DFT results

| formula | symmetry | system | functional | remark | result |
|---|---|---|---|---|---|
| pseudomorphic Si₀.₇₅Ge₀.₂₅(001)-2×1 on the Si lattice (−1.0% strain), with co-adsorbed H on sites surrounding the reaction site | - | reaction SiHCl3(g) → SiHCl2* + Cl* (dissociative adsorption; SiHCl2 goes to the Ge atom and Cl to the Si atom) at the two atoms of one dimer (bare Si and bare Ge), 2.36 nm² supercell | r2SCAN+rVV10 | not checked against measurements; one random arrangement of the alloy | E_ads of the unreacted molecule (negative = bound) -0.38 eV; energy of reaction, from isolated reactants to product -2.17 eV |
| NbF₅(a) + H(a) → NbF₄(a) + HF(a) on NbSi₂(101̄2) (Si-terminated) | - | - | harmonic transition-state theory on RPBE//rev-vdW-DF2 | the saddle is only one stage's, and another may be higher; the barrier may be too low, as DFT didn't follow the whole path; DFT didn't follow the whole path | base-10 logarithm of the per-site forward rate constant in s⁻¹ at 200 °C and unit coverages -3.2; base-10 logarithm of the per-site forward rate constant in s⁻¹ at 300 °C and unit coverages -0.2; base-10 logarithm of the per-site forward rate constant in s⁻¹ at 400 °C and unit coverages 2.0; log10 kb (s⁻¹ per site, unit coverages) at 300 °C -1.6 |
| bare Si(100), with buckled dimers (p(2×2)) versus amorphous Si3N4 with 4.3 NH2 and 4.3 NH per nm² | - | initial uptake of SiHCl3 with no inhibitor, precursor partial pressure 10 Pa | transition-state theory on r2SCAN+rVV10 (no better than guessing on published processes) | this method missed its lab check on sticking probabilities; first steps on ideal surfaces, not a film's selectivity; one patch of a glass that a learned potential made; the slab has a lower form; this approach missed its lab check on selectivity | log10 uptake rate ratio (bare Si to Si₃N₄) at 400 °C -0.3; log10 uptake rate ratio (bare Si to Si₃N₄) at 500 °C -0.1; log10 uptake rate ratio (bare Si to Si₃N₄) at 600 °C -0.2 |
| gaseous Ir(CH3)F5 | - | - | ωB97X-D3(BJ) | - | net dipole moment 3.66 D |
| zinc blende GaN with Ge on 18.8% of the cation sites and compensating vacancies on 6.25% of the cation sites | - | stress-free, one quasi-random Ga36Ge9N48 cell | PBEsol | not checked against measurements | a-axis length 4.485 angstrom |
| L12 TiIr₃ | Pm3̄m, cubic | - | r2SCAN + SOC | not checked against measurements | total EPC strength λ 0.409; transport electron-phonon coupling constant λtr 0.414; ω_log 17.6 meV |
| hydroxylated m-ZrO₂(1̄11) with 4.5 bridging OH/nm² | - | HfCl4 adsorbed on a full inhibitor layer of butanethiol (bound by BuSH + OH* → C4H9S* + H2O; 3.0 per nm²), less one molecule per cell,, A = 1.33 nm², P = 10 Pa | transition-state theory on rev-vdW-DF2//r2SCAN+rVV10 | not checked against measurements; with estimated vibrations | log10 of the fractional coverage of physisorbed or chemisorbed intact molecules in equilibrium with the gas at 250 °C, not counting reactions 0.0 |
| organosilicate glass (SiCOH) with one methyl group to each Si (modelled as Si22C22O33H66) | - | reaction Si-CH3 + H2 → Si-H + CH4 of one molecule with one Si-CH3 bond, at one 1.84 Å bond picked as typical, with the attacked Si bonded to 3 O and 1 C, and the leaving C to 3 H and 1 Si at angles of 110°, 111° and 113° to the bond, before the molecule comes | r2SCAN+rVV10 | the glass is a bond-switching model | net atomic charge on the attacked Si (Bader) 3.15 e; net Bader charge on the departing C -0.75 e |
| Si(100)-(2×1), with one H on each dimer atom | - | etch step (*Ge)2(*GeH)SiH + H(g) → (*Ge)2SiH2 + *GeH• (H• breaking the Si-Ge dimer bond, from the Si side; Ge in place of three of the site's Si neighbours), 1.18 nm² cell | r2SCAN+rVV10 | - | difference in zero-point vibrational energy between the product and the separated reactants 0.18 eV |
| reaction Co(acac)3* → Co(acac)2* + acac* on Si-terminated CoSi2(111) | - | acac: acetylacetonate | optB88-vdW//rev-vdW-DF2 | the same calculation in rev-vdW-DF2 missed its lab check; DFT didn't follow the whole path | barrier height from the adsorbed reactant to the transition state 0.58 eV; transition-state energy relative to the gas-phase reactant -0.50 eV |
| La₂Au intermetallic | Pnma, orthorhombic | structure optimized with r2SCAN, axes chosen so that c > a > b | HSE06 + Boltzmann transport with a constant relaxation time | the same calculation in r2SCAN missed its lab check on Hall coefficients for a constant mean free path; a component's sign depends on the scattering that is assumed; so anisotropic that a polycrystal's value can lie far from the mean | ordinary Hall coefficient for B ∥ a and ωcτ ≪ 1 at 295 K (RH < 0 for electrons) 3.13 ×10⁻¹⁰ m³/C; low-field ordinary Hall constant at 295 K for a field applied along the b direction (positive if hole-like) 6.03 ×10⁻¹⁰ m³/C; low-field ordinary Hall coefficient RH at 295 K for B ∥ c 0.414 ×10⁻¹⁰ m³/C; directionally averaged low-field Hall coefficient R0 at T = 295 K 3.19 ×10⁻¹⁰ m³/C |
| polar orthorhombic ZrO₂(111) thin film (space group Pca2_1) with aluminum (111) top and bottom electrodes shorted together | - | 6 cation planes thick, fcc Al strained to fit the film, abrupt single-domain model, polarization counted from cubic fluorite, planes counted from the interface that the polarization points away from | r2SCAN+rVV10 | not checked against measurements | cation–anion polar displacement along the film normal in cation plane 1 0.16 angstrom; cation–anion polar displacement along the film normal in cation plane 2 0.18 angstrom; cation–anion polar displacement along the film normal in cation plane 3 0.18 angstrom; cation–anion polar displacement along the film normal in cation plane 4 0.18 angstrom; cation–anion polar displacement along the film normal in cation plane 5 0.18 angstrom; cation–anion polar displacement along the film normal in cation plane 6 0.19 angstrom |
| TiN(100) (clean surface) | - | reaction Ru(PhEt)(Et-chd) → Ru(PhEt)* + Et-chd* (Ru(PhEt)(Et-chd) = (1-ethyl-1,4-cyclohexadiene)(ethylbenzene)ruthenium) at a full inhibitor layer of bis(dimethylamino)dimethylsilane (bound by SiMe2(NMe2)2 → SiC4H12N* + C2H6N*; 1.1 per nm²), A = 1.78 nm², P = 10 Pa | transition-state theory on optB88-vdW//r2SCAN+rVV10 | not checked against measurements; a by-product's leaving isn't counted; a spectator ligand has slipped on or left its metal; a structure isn't fully relaxed; from a constrained structure, not a true saddle; its electronic state is in doubt; with estimated vibrations | common logarithm of the net per-site reaction rate in s⁻¹ at 150 °C, competition from other reactions ignored -21.6; common logarithm of the net per-site reaction rate in s⁻¹ at 250 °C, competition from other reactions ignored -17.7; common logarithm of the net per-site reaction rate in s⁻¹ at 350 °C, competition from other reactions ignored -15.1 |
| bare Cu(111) | - | RuO4 adsorbed on a full inhibitor layer of iodoethane (bound by EtI → C2H5* + I*; 2.7 per nm²), 1.48 nm² cell | rev-vdW-DF2//r2SCAN+rVV10 | not checked against measurements | molecular ΔE_ads (negative for binding) -2.18 eV |
| β-Ga₂O₃ | C2/m, monoclinic | Mg_Ga center, charge 0, spin 1/2, on the Ga site with 6 O at a mean 2.00 Å, about C1 symmetry, nucleus: Mg with 6 O at 1.98 to 2.15 Å, part of the defect, 2.15 Å from the atom with the most spin | r2SCAN on HSE06 geometries | - | CQ(²⁵Mg) 6.22 MHz; integrated spin magnetization in the atom's Voronoi volume -0.005 electrons |
| gas-phase abstraction pathway from BBr₃ + SiCl₃ to BBr₂ + SiBrCl₃ | - | - | PW6B95-D3(BJ)//ωB97X-D3(BJ) | the same calculation in ωB97M-V missed its lab check on activation energies | enthalpy of the doublet transition state relative to the separated reactants at 298 K 38.8 kJ/mol |
| AbC-AbC-stacked parallel PtS₂ bilayer | - | site letters run upward through the stack, cations lowercase and anions uppercase | LDA | not checked against measurements | VB edge position relative to E_vac on the upper side -5.577 eV; CBM vs. vacuum (top surface) -4.954 eV |
| gaseous AlMe3(NH3) | - | name: amminetrimethylaluminium | ωB97M-V//ωB97X-D3(BJ) | - | proportion of C 2p character in the vertically ionised molecular orbital 77 %; proportion of Al 3p character in the vertically ionised molecular orbital 9 %; proportion of H 1s character in the vertically ionised molecular orbital 6 %; proportion of C 2s character in the vertically ionised molecular orbital 6 %; r.m.s. radius of the orbital that loses an electron on vertical ionisation 1.9 angstrom |
| gas-phase reaction InMe2Cl + NH3 → InMeCl(NH2) + CH4 | - | - | r2SCAN-D4//PBE0-D3(BJ) | not checked against measurements; the barrier from the reactants' complex may be much higher | enthalpy of activation, ΔH‡, at T = 298 K for a single step, with separated reactants as the zero of enthalpy 67.5 kJ/mol |
| non-crystalline InGaZnO₄ carrying 6.9 OH per nm² of surface | - | Zr atom (bonded to 3 N and 5 C, and to O of the surface) of intact adsorbed ZrCp(NMe2)3, adsorbed at an areal density of 0.86/nm² | r2SCAN+rVV10 | one small patch, and a learned potential made the glass; the surface is metastable, as it has a lower form; at best metastable, as a reacted form is lower | smallest bonded Zr–N distance 2.14 angstrom; longest Zr–N bond 2.35 angstrom; smallest bonded Zr–C distance 2.55 angstrom; longest Zr–C bond 2.62 angstrom; zirconium–oxygen bond distance to the surface 2.12 angstrom; height above the topmost non-hydrogen atom of the adsorbate-free surface 0.7 angstrom |
| Mo at the Σ5 (210)[001] symmetric tilt grain boundary in fcc Rh | - | Rh-site substitution, solute areal density 6.19 nm⁻² | r2SCAN | - | min. Mo-Rh interatomic distance, d_min 2.34 angstrom; Bader charge on the molybdenum solute 1.05 e; Δδn (normal expansion, relative to clean GB) 0.02 angstrom |
| calcium fluoride (CaF₂) | Fm3̄m, cubic | fluorite structure, (001)[100] shear, other stress components relaxed | r2SCAN | - | separation of the calcium–fluorine neighbours most extended by the load when sheared to 0% strain 2.353 angstrom; separation of the calcium–fluorine neighbours most extended by the load when sheared to 1.4% strain 2.362 angstrom; separation of the calcium–fluorine neighbours most extended by the load when sheared to 3.5% strain 2.374 angstrom; separation of the calcium–fluorine neighbours most extended by the load when sheared to 7% strain 2.397 angstrom; separation of the calcium–fluorine neighbours most extended by the load when sheared to 10.5% strain 2.421 angstrom; separation of the calcium–fluorine neighbours most extended by the load when sheared to 14% strain 2.447 angstrom |
| alpha-cristobalite SiO₂ (101) surface bearing 4.9 F per square nanometre | - | ligand transfer F* + SiHCl(CH3)2 → Cl* + SiHF(CH3)2, which hands Cl to a top Si atom (originally bonded to 3 O and 1 F), 1.63 nm² supercell | ωB97M-V//r2SCAN+rVV10 with a CCSD(T) cluster correction | not checked against measurements | adsorption energy E_ads prior to reaction, with negative values for exothermic adsorption -0.42 eV; ΔE_rxn (separated reactants → separated products) 0.15 eV; reaction energy with products still adsorbed, relative to the separated reactants -0.14 eV; energy of the desorbed gaseous product relative to its adsorbed state 0.29 eV |
| dissociative electron capture by gaseous SbFCl₂ to give SbCl₂⁻ and atomic fluorine | - | - | ωB97M-V//ωB97X-D3(BJ) | not checked against measurements; a ground state's spin is unsure | Eth (thermochemical, 0 K) 2.71 eV |
| porous OSG (SiCOH) with CH3/Si = 2/3 (Si₂₇C₁₈O₄₅H₅₄ cell) | - | one Xe atom, lowest-energy solute site in one amorphous cell, centred 3.01 Å from the nearest atom of the solute-free host, minimum solute–host separation r(Xe–H) = 3.25 Å | rev-vdW-DF2 on r2SCAN+rVV10 geometries | not checked against measurements; the glass is a bond-switching model | binding energy of the dissolved species in the host (free gas as zero, negative if bound) -0.24 eV |
| H_i near the interface of Al₀.₂₅Ga₀.₇₅As grown pseudomorphically on GaAs(001) | - | 5.6 Å into the Al0.25Ga0.75As from interface 1, bonded to 1 As + 1 Ga at charge +1, bonded to 1 Al at charge -1 | HSE06 | one site in one model; this method missed its lab check | (+1/-1) charge transition level above the VBM of GaAs 0.68 eV; distance below the GaAs CBM of the Fermi level at which charge states +1 and -1 have equal formation energy 0.57 eV; (+1/-1) charge transition level above the VBM of Al₀.₂₅Ga₀.₇₅As 0.81 eV; distance below the Al₀.₂₅Ga₀.₇₅As CBM of the Fermi level at which charge states +1 and -1 have equal formation energy 0.76 eV |
| gaseous Si(NHtBu) | - | name: (tert-butylamido)silicon | ωB97M-V without VV10//ωB97X-D3(BJ) | not checked against measurements | mean static electronic polarizability volume α′ 14.5 Å³ |
| AlN(0001), with NH2 on three in four of the top Al atoms and NH3 on the rest | - | acetic acid adsorbed, 1.00 nm² cell | ωB97M-V//r2SCAN+rVV10 | not checked against measurements; the polar slab has an unscreened field | molecular ΔE_ads (negative for binding) -0.57 eV |
| dissociative electron capture by gaseous AlF₃(C₂H₄) to give AlF₂(C₂H₄)⁻ and atomic fluorine | - | - | ωB97M-V//ωB97X-D3(BJ) | not checked against measurements | Eth (thermochemical, 0 K) 4.41 eV |
| unsupported (101) thin film of I41/amd anatase TiO₂ with a thickness of 5 metal-atom layers | - | adsorbate-free | one-shot HSE06 on r2SCAN+rVV10 orbitals and geometries | not checked against measurements; one-shot gaps come out too wide in this compound; the k-mesh can miss a band edge | depth of the conduction band minimum below the vacuum level, averaged over both faces 4.24 eV; computed Eg (counting any surface states) 4.16 eV |
| YB₂C₂ | P4/mbm, tetragonal | r2SCAN-optimized geometry | LAK + Boltzmann transport with a constant mean free path | the same calculation in r2SCAN missed its lab check | ordinary Hall coefficient for B ∥ a and ωcτ ≪ 1 at 295 K (RH < 0 for electrons) -3.17 ×10⁻¹⁰ m³/C; low-field ordinary Hall coefficient RH at 295 K for B ∥ c -1.59 ×10⁻¹⁰ m³/C; directionally averaged low-field Hall coefficient R0 at T = 295 K -2.64 ×10⁻¹⁰ m³/C |
| a-In-Zn-O (cation ratio In:Zn = 2:1) | - | O atom (of a hydroxyl; neighbours In at 2.16 Å (which has 6 O), In at 2.30 Å (6 O); H at 0.984 Å; 0.98 Å from the defect) at interstitial H (charge -1; as a hydroxyl; nearest metals Zn at 2.2 Å, In at 2.6 Å, Zn at 2.9 Å, In at 3.1 Å and In at 3.1 Å) | HSE06 ΔSCF on r2SCAN geometries | a learned potential made the glass; the structure isn't a minimum in HSE06; it may ionize in a larger cell; metals trap two of the electrons, and in HSE06 such forms are almost never as stable as charge +1; includes a lasting rearrangement of the glass; without the cell's charged background, about 0.2 eV higher per unit of positive charge | O 1s chemical shift in binding energy, referenced to the average of all O sites in the defect-free film 1.17 eV |